Simulation summary

When Ag1 Cr1 F3 (space group C2/c) is calculated with r2SCAN+U, the density ρ is 5.36 g/cm³ and the decomposition energy ΔE_d (compound minus competing phases) is 357 meV atom⁻¹. When I7 Mo1 Zr1 (space group Cm) is calculated with r2SCAN+rVV10, the density ρ is 5.04 g/cm³ and the cohesion energy is 3.18 eV per atom.